Task: estimate the transition-state theory on CCSD(T)//PBE0-D3(BJ) result for the gas-phase reaction IrCl(PF3)2 + NH3 → Ir(NH2)(PF3)2 + HCl (remark: not checked against measurements; the saddle lies below the separated products; the barrier from the reactants' complex may be much higher).
Answer: log10 of the pseudo-first-order rate constant in s⁻¹ at 100 Pa of co-reactant and 200 °C -3.6, log10 of the pseudo-first-order rate constant in s⁻¹ at 100 Pa of co-reactant and 300 °C -2.5 and log10 of the pseudo-first-order rate constant in s⁻¹ at 100 Pa of co-reactant and 400 °C -1.7

Task: estimate the PBE0-D3(BJ)/SMD//B3LYP-D4 with 12 explicit outer waters result for the aqueous equilibrium [Fe(H2O)6]²⁺ + CH2N5⁻ ⇌ [Fe(CH2N5)(H2O)5]⁺ + H2O (ligand, in any protonation state: 5-aminotetrazolate) (remark: the same calculation in ωB97M-V/SMD missed its lab check; the method's mean absolute error on like measurements is 2.2 log units).
Answer: log₁₀ K_bind (25 °C) 4.1

Task: estimate the HSE06 on r2SCAN geometries result for a Ga atom (bonded to 4 O; 2.67 Å from the defect) at an O vacancy (charge +2; the missing O was bonded to 1 Ga and 2 Zn; nearest metals Zn at 2.2 Å, Zn at 2.4 Å, Ga at 2.5 Å, Ga at 2.7 Å and Ga at 2.7 Å) in amorphous InGaZnO4 generated with a cooling rate of 270 K/ps (remark: such values missed their lab check; a learned potential made the glass; includes a lasting rearrangement of the glass).
Answer: gallium-71 quadrupolar coupling C_Q -24.2 MHz

Q: What does r2SCAN on r2SCAN+rVV10 geometries give for a surface N atom (bonded to 2 H and Al; accepting 3 H bonds from N, donating an H bond to N; level with the adsorbate-free surface's top heavy atom) beside reacted HF (split into F (on Al) and H (on N)) on AlN(0001) slab with a mixed top termination of 75% Al–NH2 and 25% Al–NH3 (adsorption density 1.00 nm⁻²) (remark: the slab has an unscreened polarization field; other products may be lower)?
A: The Bader charge on N in the ground state is -1.60 e and the Bader atomic charge q(N) in the core-hole final state, hole charge counted is -1.39 e.